First-principles data

Crystal & Symmetry & Case & Theory & Remark & Result & observed \\
\hline
Mg6GaAl & P4/mmm & - & TPSS & - & density of states within about 0.2 eV of the Fermi level 0.391 states/eV per atom & - \\
Fe4Pt3Ni & C2/m & - & PBEsol & - & density of states within about 0.2 eV of the Fermi level 0.660 states/eV per atom; spin polarisation near the Fermi level -31.03 %; largest spin moment on one atom 2.836 μB & - \\
Pb2SnNbO6 & P4/mmm & - & r2SCAN & - & density of states within about 0.2 eV of the Fermi level 0.426 states/eV per atom & - \\
beta-NiMn & - & - & WC & - & density of states within about 0.2 eV of the Fermi level 0.807 states/eV per atom; mean Fermi velocity 3.202 10⁵ m/s; spin polarisation near the Fermi level -62.94 %; largest spin moment on one atom 3.326 μB & - \\
Pt2Sn3 & R-3c & - & LDA & doubtful & density of states within about 0.2 eV of the Fermi level 0.369 states/eV per atom & - \\
ordered SrMg0.5Cd1.5 & Cm & - & PBEsol & - & density of states within about 0.2 eV of the Fermi level 0.688 states/eV per atom; shear modulus (Hill average) 14.45 GPa; Young's modulus (Hill average) 38.00 GPa; Poisson's ratio (Hill average) 0.315; longitudinal speed of sound in a polycrystal 3.203 km/s; transverse speed of sound in a polycrystal 1.664 km/s & - \\
Ti3TaCo4 & R-3m & - & PBEsol+SOC & - & density of states within about 0.2 eV of the Fermi level 1.041 states/eV per atom & - \\
LiNi4Sb2 & R-3m & - & r2SCAN & - & density of states within about 0.2 eV of the Fermi level 0.741 states/eV per atom & - \\
U2SbN2 & P-3m1 & - & OFR2 & - & density of states within about 0.2 eV of the Fermi level 0.865 states/eV per atom; spin polarisation near the Fermi level 90.62 %; largest spin moment on one atom 1.508 μB & - \\
Zr3SiP & Cmcm & - & HSE06 & - & density of states within about 0.2 eV of the Fermi level 0.498 states/eV per atom; shear modulus (Hill average) 54.21 GPa; Young's modulus (Hill average) 143.0 GPa; Poisson's ratio (Hill average) 0.319; longitudinal speed of sound in a polycrystal 6.015 km/s; transverse speed of sound in a polycrystal 3.100 km/s & - \\
ordered Hf0.5Zr0.25Ti0.25Si & Pm & - & LDA & - & density of states within about 0.2 eV of the Fermi level 0.277 states/eV per atom & - \\
Sc4RhCu2In & R-3m & under 8 GPa & PBEsol & - & density of states within about 0.2 eV of the Fermi level 0.639 states/eV per atom & - \\
C15 PuNi2 & Fd-3m & - & PBEsol & - & density of states within about 0.2 eV of the Fermi level 2.258 states/eV per atom; spin polarisation near the Fermi level 81.89 %; largest spin moment on one atom 4.867 μB & - \\
CoFe3Ni4 & P4/mmm & - & r2SCAN & - & density of states within about 0.2 eV of the Fermi level 0.597 states/eV per atom; spin polarisation near the Fermi level -59.24 %; largest spin moment on one atom 3.027 μB & - \\
WMoRuCo & Pmm2 & - & OFR2 & - & density of states within about 0.2 eV of the Fermi level 1.050 states/eV per atom; mean Fermi velocity 3.529 10⁵ m/s & - \\
GaBi (gallium bismide) & I4/m & under 2 GPa & PBEsol & doubtful & density of states within about 0.2 eV of the Fermi level 0.463 states/eV per atom & - \\
Ge2Sn3C3 & Pm & - & LAK & - & density of states within about 0.2 eV of the Fermi level 0.032 states/eV per atom & - \\
W2ReS6 & P-6m2 & - & optB88-vdW & - & density of states within about 0.2 eV of the Fermi level 0.418 states/eV per atom & - \\
Cu2Ag7 & P-31m & - & HSE03 & - & density of states within about 0.2 eV of the Fermi level 0.219 states/eV per atom & - \\
Na5CuN2 & I4/mmm & under 4 GPa & vdW-DF-C09 & - & density of states within about 0.2 eV of the Fermi level 0.356 states/eV per atom & - \\
Ni5GaP & P4/mmm & (100) in-plane biaxial strain of -1.6% & LDA & - & density of states within about 0.2 eV of the Fermi level 0.173 states/eV per atom; energy relative to the unstrained cell 6.355 meV/atom; mean in-plane stress, positive in tension -6.036 GPa & - \\
W2Co2Ni3 & Cmmm & - & r²SCAN+rVV10 & - & density of states within about 0.2 eV of the Fermi level 0.660 states/eV per atom; spin polarisation near the Fermi level -21.24 %; largest spin moment on one atom 2.002 μB & - \\
IrCo5Ag2 & Amm2 & -1% uniaxial strain along [001] & PBEsol & - & density of states within about 0.2 eV of the Fermi level 1.155 states/eV per atom; spin polarisation near the Fermi level -65.25 %; largest spin moment on one atom 1.853 μB; energy relative to the unstrained cell 0.457 meV/atom; uniaxial stress, positive in tension -1.286 GPa & - \\
BaTlO3 & Pm-3m & - & PBEsol & - & density of states within about 0.2 eV of the Fermi level 0.394 states/eV per atom; shear modulus (Hill average) 51.47 GPa; Young's modulus (Hill average) 132.9 GPa; elastic constant C11 200.9 GPa; elastic constant C12 58.34 GPa; elastic constant C44 41.29 GPa & - \\
VRh & P4/mmm & +1.12% [110]/[001] shear strain & LDA & - & density of states within about 0.2 eV of the Fermi level 1.062 states/eV per atom; mean Fermi velocity 4.548 10⁵ m/s; energy relative to the unstrained cell 0.724 meV/atom; shear stress 1.594 GPa & - \\
D03 triiron silicide & - & - & r²SCAN+SOC & - & density of states within about 0.2 eV of the Fermi level 0.743 states/eV per atom; largest spin moment on one atom 2.609 μB; largest orbital moment on one atom, in size 0.049 μB & ordered moment 2.2 μB (DO3, for Fe, B site) \\
Nb3Ag & P4/nmm & - & LDA & - & density of states within about 0.2 eV of the Fermi level 0.841 states/eV per atom & - \\
Hf2In2C & R-3m & - & rev-vdW-DF2 & - & density of states within about 0.2 eV of the Fermi level 0.372 states/eV per atom & - \\
Ba2SnIn & Cm & - & r2SCAN & - & density of states within about 0.2 eV of the Fermi level 0.674 states/eV per atom; mean Fermi velocity 3.587 10⁵ m/s & - \\
CrB-type vanadium monoboride & - & - & optB88-vdW & - & density of states within about 0.2 eV of the Fermi level 0.312 states/eV per atom; mean Fermi velocity 3.917 10⁵ m/s & - \\
Ag2Te2Se & C2/m & -4.5% biaxial strain in the (001) plane & LDA & - & density of states within about 0.2 eV of the Fermi level 0.479 states/eV per atom & - \\
Pd2Cd & P6_3/mmc & - & HSE06 & - & density of states within about 0.2 eV of the Fermi level 0.200 states/eV per atom & - \\